Calculated properties

[LDA] ordered ScCdIn₀.₅Ga₀.₅C₂ [I4̄2m, No. 121] (remark: doubtful: it includes the strain energy of another functional's geometry): energy of mixing from ScCdInC2 and ScCdGaC2 in the P-4m2 structure = -1.970 meV/atom